Simulation summary

We ran r²SCAN with HSE06 band edges on Sb on Ca's site in CaF2 (space group Fm-3m) (with the pure elements as reservoirs) (remark: not checked against measurements) and found that its defect formation energy at mid-gap is 6.67 eV and its preferred defect charge q with the electron chemical potential at mid-gap is 1 e. When a defect pair of a missing O atom and a H interstitial defect in InGaZnO4 (IGZO) (space group #10) (cation-ordered model, O sublattice site surrounded by 3 In + 1 Zn at 2.12 Å on average, spin moment 1 μB at charge +2 and 0 μB at charge +1, higher-energy local minimum at charge +1) is calculated with HSE06 hybrid DFT (remark: one charge is never the lowest (negative U); the pair isn't bound at some charges), the charge-state transition level (2+/1+) referenced to the VBM is 2.24 eV and the charge-state transition level (2+/1+) under the CBM is 0.78 eV. When wurtzite AlN containing 8.33 at.% lanthanum relative to total cations ((0001) film, +3% epitaxial strain, one Al44La4N48 SQS supercell, single-domain state) is calculated with r2SCAN meta-GGA (remark: the same calculation in r2SCAN+rVV10 missed its lab check), the effective d33 of a film clamped by its substrate, along the film normal is 7.84 pm/V. We ran LAK on r²SCAN geometries on an O atom (bonded to 3 In and 1 Zn at 1.96 to 2.32 Å) in amorphous 2:1:1 indium-gallium-zinc oxide (non-defective cell, melt-quench realization 6) (remark: such values missed their lab check; a learned potential made the glass) and found that its ¹⁷O quadrupole coupling C_Q (eQV_zz/h) is 2.18 MHz.